Li6OCl4 (R-3c) / r²SCAN / effective mass of holes in the c direction: 0.49 m0
ScCu2Zn2Ga2 (C2/m) / r²SCAN / average partial charge on scandium by Bader partitioning: 1.51 e / average partial charge on copper by Bader partitioning: -0.24 e / average partial charge on zinc by Bader partitioning: 0.00 e / average partial charge on gallium by Bader partitioning: -0.51 e
Sr3Pd7Si2 (R-3m) / r²SCAN / real part of the relative permittivity at 633 nm: -3.3 / Im(ε) at 633 nm: 15
CsRbSnCl6 (P312) / r2SCAN+rVV10 / calculated direct band gap with SOC: 3.50 eV
K3BiPu2Te6 (C2/m) / r2SCAN+rVV10 / volume per atom: 37 Å3/atom
Sc8SnS4 (I4/m) / r²SCAN / interband ε_2 at 3 eV: 9.5 / interband ε_2 at 5 eV: 5.2
CuAl2Cr3S8 (R3m) / r²SCAN / paramagnetic Curie–Weiss temperature: 53 K
Cr(NH3)4ICl2 (C2/m) / r2SCAN+U+rVV10 / hole effective mass m_h* at 22° from [001]: 9.5 m0 / hole effective mass at 6° from [101]: 16 m0
La2Ga3Ge (Fmmm) / r²SCAN / mean Bader basin volume V_Bader of La: 24.1 Å3 / mean Bader basin volume V_Bader of Ga: 22.4 Å3 / mean Bader basin volume V_Bader of Ge: 25.6 Å3
Mn5PdS8 (F-43m) / r²SCAN / L*: 64 / CIE a*: 4 / b* (CIELAB color): -7 / CIELAB chroma: 8
B2 FeSi / r²SCAN / interband ε_2 at 0.5 eV: 28 / interband ε_2 at 0.75 eV: 23 / interband ε_2 at 1 eV: 18 / interband ε_2 at 1.25 eV: 15 / interband ε_2 at 1.5 eV: 14 / interband ε_2 at 2 eV: 16
Sr2Pt3AlSi4 (P-4m2) / r²SCAN / average partial charge on strontium by Bader partitioning: 1.38 e / average partial charge on platinum by Bader partitioning: -1.73 e / average partial charge on aluminum by Bader partitioning: 1.72 e / average partial charge on silicon by Bader partitioning: 0.18 e
Rb3NpS4 (P2/c) / HSE06 / calculated electronic band gap: 1.1 eV
Li2ZnSe2 (P3m1) / r2SCAN+rVV10 / d_NN(Li–Se): 2.45 Å / d_NN(Zn–Se): 2.46 Å
GaAl2(PO4)3 (C2) / r²SCAN / principal component of the electric field gradient at the gallium site: 2.55 ×10²¹ V/m² / (V_xx − V_yy)/V_zz at the Ga site: 0.16 / absolute value of eQV_zz/h at the gallium nucleus: 10.5 MHz / frequency of the uppermost Ga NQR line: 5.29 MHz / principal component of the electric field gradient at the aluminum site: 1.14 ×10²¹ V/m² / (V_xx − V_yy)/V_zz at the Al site: 0.44
LaAlV2O8 (P-3m1) / r²SCAN / bulk modulus K: 117 GPa